WAlO4 [C2/m], tin at the aluminum position (Sn_Al), site fraction 1/8
functional: HSE06
remark: doubtful: the cells may differ in a second way, such as a distortion that only some of them made, so their differences needn't come from the stated change
computed widest gap near the Fermi level: 2.100 eV
computed gap between filled and empty levels: 0.000 eV